Simulation summary

Within GGA-PBE, monoclinic Ru2GeSi (P2_1) (-1.5% uniaxial strain along [010]) is found to have a longest Ge–X distance (X = first-shell neighbor) of 3.051 angstrom and a mean ε_trans of 0.553 %. Within GGA-PBEsol, monoclinic Si2CGe (Cm) (-2% biaxial strain in the (010) plane) is found to have a longest Ge–X distance (X = first-shell neighbor) of 2.359 angstrom and a strain component in the direction normal to (010) of 2.076 %. Within GGA-PBEsol, orthorhombic SiGe (Imm2) (-1.5% biaxial strain in the (100) plane) is found to have a longest Ge–X distance (X = first-shell neighbor) of 2.435 angstrom and a strain component in the direction normal to (100) of 0.818 %. monoclinic GeSi2O6 (C2) (-2% uniaxial strain along [001]) was studied in GGA-PBE, where its longest Ge–X distance (X = first-shell neighbor) equals 1.755 angstrom and its mean ε_trans equals 0.473 %. Within r²SCAN, orthorhombic Sc3Co2Ge3 (Cmcm) (-2% biaxial strain in the (001) plane) is found to have a longest Ge–X distance (X = first-shell neighbor) of 2.470 angstrom and a strain component in the direction normal to (001) of 1.769 %. Within GGA-PBE, monoclinic ZrGeSiO6 (P2) (at 5 GPa) is found to have a longest Ge–X distance (X = first-shell neighbor) of 1.734 angstrom and a volume change of -5.259 %. orthorhombic SnGeO2S2 (Cmmm) (at 8 GPa) was studied in GGA-PBE, where its longest Ge–X distance (X = first-shell neighbor) equals 1.962 angstrom and its volume change equals -6.704 %. Within GGA-PBEsol, monoclinic ZrPt3Si3Ge (Pm) (at 12 GPa) is found to have a longest Ge–X distance (X = first-shell neighbor) of 2.751 angstrom and a volume change of -6.636 %. Within GGA-PBE, Li8SiGeO8 (Amm2) (+1% uniaxial strain along [010]) is found to have a longest Ge–X distance (X = first-shell neighbor) of 1.792 angstrom and a mean ε_trans of -0.227 %. Within GGA-PBE, BaGe (Cmcm) (-2% uniaxial strain along [100]) is found to have a longest Ge–X distance (X = first-shell neighbor) of 2.687 angstrom and a mean ε_trans of 0.644 %. Within GGA-PBE, orthorhombic Ta2SiGe (Pmmm) (at 6 GPa) is found to have a longest Ge–X distance (X = first-shell neighbor) of 2.603 angstrom and a volume change of -3.257 %. Within GGA-PBEsol, Ni2GeSi (P21/m) (+0.8% biaxial strain in the (100) plane) is found to have a longest Ge–X distance (X = first-shell neighbor) of 2.787 angstrom and a strain component in the direction normal to (100) of -0.811 %. Within GGA-PBEsol, monoclinic CoNiGeSi (P2_1) (+1% uniaxial strain along [010]) is found to have a longest Ge–X distance (X = first-shell neighbor) of 2.838 angstrom and a mean ε_trans of -0.334 %. monoclinic GeSi5N8 (Pm) (+2% biaxial strain in the (001) plane) was studied in GGA-PBEsol, where its longest Ge–X distance (X = first-shell neighbor) equals 1.848 angstrom and its strain component in the direction normal to (001) equals -1.506 %. monoclinic Sn3SiGe4 (Cm) (-0.75% uniaxial strain along [010]) was studied in GGA-PBEsol, where its longest Ge–X distance (X = first-shell neighbor) equals 2.649 angstrom and its mean ε_trans equals 0.209 %. Within r²SCAN, monoclinic Si8C5Ge3 (Cm) (+1.2% uniaxial strain along [001]) is found to have a longest Ge–X distance (X = first-shell neighbor) of 2.345 angstrom and a mean ε_trans of -0.361 %.